Calculated properties

Calculations on the palladium indium fluoride PdIn₂F₅ (P4/mmm, #123) (biaxially strained by +2% in the (001) plane) with MVS yield a refractive index at 193 nm of 0.966 and an extinction coefficient at 193 nm of 1.357.
With CHGNet 0.3.0+D3(BJ) (machine-learned potential), we obtain for C₁₆H₂₀S₂ (P1̄, #2) (P = 4 GPa) a lowest optical phonon at the zone centre (negative if imaginary) of -91.97 cm⁻¹.
Calculations on Zr2S (P63/mmc) (at 5 GPa) with HSE yield a volume of 19.4 Å³ per atom.
With ωB97X, we obtain for the cesium gold phosphide CsAu₂P (I4₁/amd, #141) a computed band gap of 5.11 eV.
With HSE, we obtain for Hg₃Zn₃Se₄Te₂ (P3m1, #156) (-4.5% [0001] uniaxial strain, lateral dimensions fixed) a computed band gap of 0.70 eV.
With SevenNet-0 (machine-learned potential), we obtain for the cobalt platinum germanide Co₃PtGe₄ (C2/m, #12) a lowest optical phonon at the zone centre (negative if imaginary) of 52.17 cm⁻¹.
With vdW-DF2, we obtain for the tin platinum sulfide SnPtS₄ (C2/m, #12) a mean electron mass of 0.72 electron masses.
With LDA, we obtain for Ti4Ir2Si3Ge (Immm) a density of states within about 0.4 eV of the Fermi level of 0.577 states/eV per atom.
Calculations on the iron aluminum germanide FeAl₆Ge₂ (P6̄2m, #189) with GGA-PBEsol yield a lowest optical phonon at the zone centre (negative if imaginary) of 92.00 cm⁻¹.
With r²SCAN, we obtain for Ca4Au3Sb (I4/mmm) a bulk modulus of 52 GPa.
Calculations on intermetallic AuZn₂Sn (P4/mmm, #123) with GGA-PBEsol yield a volume of 18.2 Å³ per atom.
With LDA, we obtain for the tin lead telluride Sn₃PbTe₄ (Pm3̄m, #221) a volume of 30.5 Å³ per atom.
With r²SCAN, we obtain for CuFeBr₂I₂ (P1, #1) a shear modulus (Hill average) of 6.43 GPa, a Young's modulus (Hill average) of 15.56 GPa, a largest spin moment on one atom of 3.727 μB, a Poisson's ratio (Hill average) of 0.209, a longitudinal speed of sound in a polycrystal of 1.999 km/s and a transverse speed of sound in a polycrystal of 1.212 km/s.
With r²SCAN, we obtain for Hf3Ta2VN6 (P3m1) (remark: doubtful) a computed band gap of 0.00 eV.
With HSE, we obtain for intermetallic CuAg₂Sn₄ (C2/m, #12) a computed band gap of 0.00 eV.
Calculations on intermetallic Fe₅Al₃ (Im3̄m, #229) (biaxially strained by -1% in the (001) plane) with LDA yield an energy relative to the unstrained cell of 2.315 meV/atom and a mean in-plane stress, positive in tension of -3.477 GPa.
Calculations on Ce₂AsCl₂I (P4mm, #99) (+3% [001] uniaxial strain) with PET-OMat-S (machine-learned potential) yield a volume of 27.2 Å³ per atom.
With GGA-PBEsol, we obtain for Ta2TiSiC4 (P3m1) a volume of 12.7 Å³ per atom.
Calculations on In4Al2N3Sb3 (P3m1) (at 0.5 GPa) with r2SCAN+rVV10 yield a density of states within about 0.4 eV of the Fermi level of 0.332 states/eV per atom.
With GGA-PBEsol, we obtain for the lead tin telluride PbSnTe₂ (P4/mmm, #123) a volume of 32.1 Å³ per atom.
Calculations on rorisite (CaFCl) with evGW@r2SCAN yield a computed smallest direct gap of 10.25 eV.
Calculations on SiTe (Imma, #74) (lattice fixed to that of SiSe) with r2SCAN+D3(BJ) yield a mean distance to the nearest neighbour of 2.382 Å and a mean distance from the Te site to its 2 nearest neighbours of 2.449 Å.
Calculations on intermetallic AuCo₂Sn₂ (Pmma, #51) with LDA yield a net moment of 0.03 μB per atom.
With optB86b-vdW, we obtain for C₁₆H₂₂Br₆F₂As₂Sn (P1̄, #2) a mean electron mass of 1.71 electron masses.